Calculated properties

formula & case & functional & remark & result \\
\hline
H3O⁺-assisted Si–C bond cleavage by HF in the low-k organosilicate cluster model Si(OH)2F-CH3 in aqueous solution & associative route in 1 M pre-associated etchant with 3 extra explicit solvent waters & ωB97M-V/SMD//B3LYP-D4 & this method missed its lab check & contribution of the gas-phase electronic energy to Δ‡G at T = 25 °C 54.0 kJ/mol; continuum solvation contribution to the Gibbs energy of activation at 25 °C 27.8 kJ/mol; zero-point component ΔE_ZPE of the Gibbs activation energy at 25 °C 12.1 kJ/mol; thermal contribution to the activation enthalpy (excluding zero-point energy) at 25 °C -2.3 kJ/mol; entropic component of the activation free energy (−TΔS, 25 °C) 58.5 kJ/mol \\
HF-promoted aqueous hydrolysis of SiH3-Br at the Si-Br bond & 3 extra explicit H2O, [etchant] = 1 M, associative pathway & ωB97M-V/SMD//B3LYP-D4 & this method missed its lab check; another of the molecules may react from a side branch more easily; another path, with a much lower barrier, may be taken instead; rough, as its top isn't a saddle & contribution of the gas-phase electronic energy to Δ‡G at T = 25 °C -14.6 kJ/mol; continuum solvation contribution to the Gibbs energy of activation at 25 °C -0.3 kJ/mol; zero-point component ΔE_ZPE of the Gibbs activation energy at 25 °C 2.3 kJ/mol; thermal contribution to the activation enthalpy (excluding zero-point energy) at 25 °C 3.1 kJ/mol; entropic component of the activation free energy (−TΔS, 25 °C) 39.6 kJ/mol \\
breaking of the Sc-O bond in a cluster model of Sc2O3, ScCl2(H2O)-OSc(OH)2(H2O), by HF with H3O⁺ participation in the aqueous phase & via initial addition of the incoming ligand to the metal, 1 M etchant as a preformed complex, 3 added explicit waters & ωB97M-V/SMD//B3LYP-D4 & this method missed its lab check; the metal has fewer neighbors than in many solids, so may react far more easily than its film; the metal may hold too few waters; ωB97M-V's barriers on metals are below measured ones; forms with a further bridge, which can be much lower, were left out & contribution of the gas-phase electronic energy to Δ‡G at T = 25 °C 56.0 kJ/mol; continuum solvation contribution to the Gibbs energy of activation at 25 °C -1.7 kJ/mol; zero-point component ΔE_ZPE of the Gibbs activation energy at 25 °C -8.6 kJ/mol; thermal contribution to the activation enthalpy (excluding zero-point energy) at 25 °C 0.6 kJ/mol; entropic component of the activation free energy (−TΔS, 25 °C) -1.9 kJ/mol \\
aqueous cleavage of the Sn-O bond of Sn(OH)3-OZn(OH)(H2O)2 (a cluster model of an oxide of In, Ga, Zn or Sn, such as IGZO or ITO) by acid hydrolysis with H3O⁺ & 3 more waters included explicitly, 1 mol dm⁻³ etchant, proceeds by hydrolysis & ωB97M-V/SMD//B3LYP-D4 & this method missed its lab check; the metal has fewer neighbors than in many solids, so may react far more easily than its film; the metal may hold too few waters; ωB97M-V's barriers on metals are below measured ones; forms with a further bridge, which can be much lower, were left out & contribution of the gas-phase electronic energy to Δ‡G at T = 25 °C 71.7 kJ/mol; continuum solvation contribution to the Gibbs energy of activation at 25 °C -15.6 kJ/mol; zero-point component ΔE_ZPE of the Gibbs activation energy at 25 °C -7.3 kJ/mol; thermal contribution to the activation enthalpy (excluding zero-point energy) at 25 °C -4.3 kJ/mol; entropic component of the activation free energy (−TΔS, 25 °C) 8.9 kJ/mol \\
the aqueous oxidation of the Si-H bond of SiH(SiH3)2-H (a cluster model of silicon) by HOCl & 3 further explicit waters, etchant at 1 mol/L, one-step oxidation & ωB97M-V/SMD//B3LYP-D4 & this method missed its lab check; only the oxidant's O transfer was searched, and its Cl transfer may be much faster & contribution of the gas-phase electronic energy to Δ‡G at T = 25 °C 143.0 kJ/mol; continuum solvation contribution to the Gibbs energy of activation at 25 °C -47.3 kJ/mol; zero-point component ΔE_ZPE of the Gibbs activation energy at 25 °C -2.7 kJ/mol; thermal contribution to the activation enthalpy (excluding zero-point energy) at 25 °C 2.1 kJ/mol \\
aqueous-phase oxidation of SiH(SiH3)(OH)-SiH3 (a model cluster for silicon) by ClO⁻ at the Si-Si bond & single-step oxidation in 1 M etchant, 3 extra water molecules treated explicitly & ωB97M-V/SMD//B3LYP-D4 & this method missed its lab check; only the oxidant's O transfer was searched, and its Cl transfer may be much faster & contribution of the gas-phase electronic energy to Δ‡G at T = 25 °C -96.3 kJ/mol; continuum solvation contribution to the Gibbs energy of activation at 25 °C 66.1 kJ/mol; zero-point component ΔE_ZPE of the Gibbs activation energy at 25 °C 10.9 kJ/mol; thermal contribution to the activation enthalpy (excluding zero-point energy) at 25 °C -2.0 kJ/mol; entropic component of the activation free energy (−TΔS, 25 °C) 58.5 kJ/mol \\
aqueous cleavage of the Si-H bond of Si-H at a corner of a ten-atom cage cut from silicon and capped with H, as on a (111) face (a cluster model of silicon) by NH2O⁻ & 3 extra explicit H2O, [etchant] = 1 M, associative pathway & ωB97M-V/SMD//B3LYP-D4 & this method missed its lab check & contribution of the gas-phase electronic energy to Δ‡G at T = 25 °C -8.5 kJ/mol; continuum solvation contribution to the Gibbs energy of activation at 25 °C 58.7 kJ/mol; zero-point component ΔE_ZPE of the Gibbs activation energy at 25 °C -2.5 kJ/mol; thermal contribution to the activation enthalpy (excluding zero-point energy) at 25 °C 1.4 kJ/mol; entropic component of the activation free energy (−TΔS, 25 °C) 53.0 kJ/mol \\
aqueous Si(OH)3-Ge(GeH3)3 + HF reaction (Si–Ge cleavage, SiGe cluster model) & 3 extra explicit H2O, [etchant] = 1 M, associative pathway & ωB97M-V/SMD//B3LYP-D4 & this method missed its lab check; ωB97M-V's barriers for Ge and SiGe are far above those from measured etch rates & contribution of the gas-phase electronic energy to Δ‡G at T = 25 °C 6.2 kJ/mol; continuum solvation contribution to the Gibbs energy of activation at 25 °C -21.2 kJ/mol; zero-point component ΔE_ZPE of the Gibbs activation energy at 25 °C 6.0 kJ/mol; thermal contribution to the activation enthalpy (excluding zero-point energy) at 25 °C -3.4 kJ/mol; entropic component of the activation free energy (−TΔS, 25 °C) 60.7 kJ/mol \\
Si-Si cleavage by HF2⁻(aq) in silicon modeled as the SiH3-SiH3 cluster & 6 additional explicit water molecules, 1 M etchant, direct pathway without adduct formation & ωB97M-V/SMD//B3LYP-D4 & this method missed its lab check & contribution of the gas-phase electronic energy to Δ‡G at T = 25 °C 68.6 kJ/mol; continuum solvation contribution to the Gibbs energy of activation at 25 °C 3.3 kJ/mol; zero-point component ΔE_ZPE of the Gibbs activation energy at 25 °C -9.1 kJ/mol; thermal contribution to the activation enthalpy (excluding zero-point energy) at 25 °C 4.3 kJ/mol; entropic component of the activation free energy (−TΔS, 25 °C) 36.9 kJ/mol \\
aqueous Sn(OH)3-OSn(OH)3 + H3PO4 reaction (Sn–O cleavage, SnO2 cluster model) & +1 explicit H₂O, etchant 1 mol/L, metal coordinates the incoming group first & ωB97M-V/SMD//B3LYP-D4 & this method missed its lab check; rough, as its top isn't a saddle; the metal has fewer neighbors than in many solids, so may react far more easily than its film; the metal may hold too few waters; ωB97M-V's barriers on metals are below measured ones; forms with a further bridge, which can be much lower, were left out & contribution of the gas-phase electronic energy to Δ‡G at T = 25 °C 62.1 kJ/mol; continuum solvation contribution to the Gibbs energy of activation at 25 °C -12.8 kJ/mol; zero-point component ΔE_ZPE of the Gibbs activation energy at 25 °C 0.2 kJ/mol; thermal contribution to the activation enthalpy (excluding zero-point energy) at 25 °C 0.0 kJ/mol; entropic component of the activation free energy (−TΔS, 25 °C) -1.0 kJ/mol \\
HF-induced Si–C bond scission in Si(CH3)(OH)2–CH3 (low-k OSG cluster model) in water & 3 additional explicit water molecules, 1 M etchant, dissociative pathway & ωB97M-V/SMD//B3LYP-D4 & this method missed its lab check & contribution of the gas-phase electronic energy to Δ‡G at T = 25 °C 101.3 kJ/mol; continuum solvation contribution to the Gibbs energy of activation at 25 °C 11.8 kJ/mol; zero-point component ΔE_ZPE of the Gibbs activation energy at 25 °C 1.9 kJ/mol; thermal contribution to the activation enthalpy (excluding zero-point energy) at 25 °C -1.9 kJ/mol; entropic component of the activation free energy (−TΔS, 25 °C) 53.2 kJ/mol \\